Calculated properties

r²SCAN+rVV10//rev-vdW-DF2 run on elementary step CH2C(C)CH2* + * → CH2CC* + CH2* on Ru(10-11) (remark: the same calculation in rev-vdW-DF2 missed its lab check) finished: forward barrier Ea,fwd, referenced to the adsorbed reactant = 0.76 eV